| crystal | space group | theory | band gap by HSE06 with spin-orbit coupling [eV] | inversion energy by HSE06 (negative if inverted) [eV] |
|---|---|---|---|---|
| PoSe₂ | P3̄m1, #164 | HSE06 with spin-orbit coupling | 0.05 | 0.05 |